Computed values

compound, symmetry, theory, remark, result
LaAgZn2Al, Imm2, vdW-DF3-opt2, doubtful: it includes the strain energy of another functional's geometry, formation energy -0.3 eV per atom
Au2Ca5O8, I4/mmm, MACE-MPA-0 (machine-learned potential), -, elastic constant C11 139.6 GPa; elastic constant C12 148.9 GPa; elastic constant C13 26.92 GPa; elastic constant C33 232.2 GPa; elastic constant C44 13.72 GPa